First-principles data

* an O vacancy near the interface of amorphous HfO2 on amorphous In2O3, 5.3 Å into the amorphous In2O3 from interface 2, at a site bonded to 4 In: r²SCAN (remark: one site in one model; shallow levels aren't counted; the defect moves or rebonds away from this site; a lower structure may be missing) charge state stable throughout the band gap of amorphous In$_2$O$_3$ 2 e